Simulation summary

## gallium and vanadium co-doped tetragonal-phase ZrO₂ (P42/nmc), at 9.38% and 9.38% of cation sites, respectively, stress-free, Zr₂₆Ga₃V₃O₆₄ SQS supercell, one configuration
r2SCAN+rVV10 results
remark: the tetragonal cell is distorted, and is tetragonal only on average
average transverse effective charge Z*T of Ga: 3.35 e
average transverse effective charge Z*T of Zr: 5.43 e
average transverse effective charge Z*T of V: 5.44 e
average transverse effective charge Z*T of O: -2.62 e